PBEsol run on polar Pca2₁ phase of ZrO2 with 6.25 cat.% Y and H on 3.12% of anion sites, cell relaxed to zero stress, single Zr30Y2O62H2 SQS, all units switched together through Pbcm, oxygen penetrating the cation planes (remark: not checked against measurements) finished: energy barrier for polarization reversal = 130.5 meV per formula unit, energy of the polarization-reversed state with respect to the starting state, for a fixed dopant arrangement = 0.0 meV per formula unit, ½ΔP on switching, c-axis component = 65.5 μC/cm2
RPBE ΔSCF on r2SCAN+rVV10 geometries run on clean (010) face of orthorhombic NiSi (Pnma, shortest axis b), Al atom (bonded to 2 C, and to Si of the surface) of intact adsorbed AlHMe2, θ = 0.89 nm⁻² (remark: its lab check passed, but had no case like this; the thin slab distorts; the surface is metastable, as it has a lower form; partly dissociated, with a bond stretched by over 18%; its calibration, in a metal, may not carry over; at best metastable, as a reacted form is lower) finished: EB(Al 2p3/2) (EF = 0, calibrated to one experimental line) = 72.58 eV
PBEsol on r2SCAN geometries run on IrSi (iridium monosilicide) (#62), gallium atom occupying an iridium lattice site (remark: not checked against measurements) finished: defect formation energy of dissolved Ga, chemical potentials fixed by bulk Ga and bulk Ir = 1.24 eV
RPBE run on diffusion of the pair of substitutional W and a vacancy on Al sites along the Σ5 (210)[001] symmetric tilt grain boundary in L12 Al3Sc (remark: not checked against measurements) finished: defect segregation energy with respect to bulk Al3Sc (negative = bound) = -1.14 eV
PBEsol run on 4-atom Re cluster on β-Si3N4(10-10) with 4.5 NH2 and 4.5 NH per nm², not reacted with the substrate (remark: the same calculation in r2SCAN+rVV10 missed its lab check; may include a change of the surface itself; rests on an intact structure that is metastable against reacting with the surface) finished: energy of the heaped or upright form relative to the flat-lying form = -0.85 eV
r2SCAN on r2SCAN+rVV10 geometries run on hydroxylated α-Al2O3(0001), with 15.3 bridging OH per nm², C atom (in a molecule with no bond to the surface; bonded to H and 2 C; one of 5 alike) of intact adsorbed PhSH, coverage 0.73 per nm² finished: ground-state q_Bader(C) = -0.01 e, Bader charge of C with the core hole (hole charge included) = -1.22 e, core-hole-induced increase in the adsorbate's Bader electron count (overestimates CT) = 0.08
r2SCAN+rVV10 on rescaled PBEsol geometries run on Cu (copper) (#225), triangular 6-atom Cu islands on the (111) surface, non-reconstructed, each a single atomic layer continuing the substrate stacking, 6×6 surface unit cell, one A-step terminated (square microfacets), one B-step terminated (triangular microfacets) (remark: not checked against measurements; includes the corners and the periodic images) finished: energy difference between A-step and B-step islands (EA − E_B) = 75.0 meV, energy of the A-step island relative to the B-step island, per interatomic spacing along the perimeter = 7.2 meV
r2SCAN run on an Al vacancy near the interface of SiO2 on the polar faces of Al0.25Ga0.75N, 3.9 Å into the Al0.25Ga0.75N from interface 2, the N face, (000-1), of Al0.25Ga0.75N against SiO2, at a site bonded to 4 N (remark: one site in one model; the defect moves or rebonds away from this site; not converged with the cell's size; a broken-symmetry spin state; the same calculation in HSE06 missed its lab check) finished: defect effective U parameter centered on charge state +2 = -0.47 eV, defect effective U parameter centered on charge state +1 = -0.02 eV
rev-vdW-DF2 run on CH3 adsorbed on tetragonal MoSi2(110) with mixed Mo/Si termination finished: ΔZPE_ads = 0.14 eV, adsorbate net charge from Bader charge analysis = -0.67 e, work function change upon adsorption at one adsorbate per 1.25 nm² = -0.17 eV, highest harmonic vibrational frequency of the adsorbate = 3008 cm^-1
r2SCAN+rVV10 run on wurtzite-structure ZnS with 16.7% of its cation sites occupied by Mg, unstressed, one Zn40Mg8S48 SQS, uniform polarity inversion across the flat-layer hexagonal state (remark: not checked against measurements) finished: energy barrier for polarization reversal = 300.0 meV per formula unit, energy of the polarization-reversed state with respect to the starting state, for a fixed dopant arrangement = 0.0 meV per formula unit
HSE06 run on HfZrO4 (Pc), vacancy of Hf, net spin 1 μB at charge -1 and 0 μB at charge -2 (remark: the host also self-traps holes; such energies were too low in their lab check) finished: vertical emission energy for radiative capture of a hole by the defect in charge state -2 = 0.41 eV, E_opt (vertical), hole photoionization to the valence band from charge -1 = 3.49 eV
TASK run on interstitial oxygen near the interface between amorphous HfO2 and the underlying amorphous InGa3Zn2O8, interface 1, 0.3 Å into a-InGa3Zn2O8, charge +1: bonded to 1 O + 2 Zn, charge -2: bonded to 2 Hf + 2 Zn (remark: one site in one model; includes a wider rearrangement of the stack; the same calculation in HSE06 missed its lab check) finished: defect effective U parameter centered on charge state -1 = -0.99 eV